Calculated properties

formula; system; method; remark; mean I-Cu ICOHP (added I bonded to 3 Cu) [eV]; mean I-Cu bond order ICOBI (added I bonded to 3 Cu)
Cu(111) + 9.1 I/nm² (adsorbed on the bare surface); 0.66 nm^2 surface supercell; r2SCAN+rVV10; "a rebuilt layer, which a real surface needn't reach; from a provisional projection"; -1.30; 0.22